| formula | symmetry | case | functional | remark | Voronoi atomic spin population ρ [electrons] |
|---|---|---|---|---|---|
| HfO2 | Pca21 | C on O's site next to Y on Hf's site, charge 0, spin 1/2, on the O site with 4 Hf at a mean 2.18 Å, about C1 symmetry, nucleus: Hf with 6 O at 2.03 to 2.23 Å and 1 C at 2.21 Å, 2.21 Å from the atom with the most spin | PBEsol on HSE06 geometries | the electron may be partly the host's own | 0.002 |
| 4H-SiC | - | Pt interstitial, 4H polytype, charge -1, spin 1/2, about C1 symmetry, nucleus: Pt with 3 C at 2.01 to 2.30 Å and 5 Si at 2.13 to 2.60 Å, part of the defect, 2.13 Å from the atom with the most spin | DD-PBE0 on HSE06 geometries | - | 0.003 |
| diamond cubic Si | Fd-3m, cubic | H-Se pair (H_i–Se_Si), charge 0, spin 1/2, about C3v symmetry, nucleus: Si with 4 Si at 2.35 to 2.36 Å, 3.76 Å from the atom with the most spin, mean of 6 alike | DD-PBE0 on HSE06 geometries | the cell is far too small for this state | 0.014 |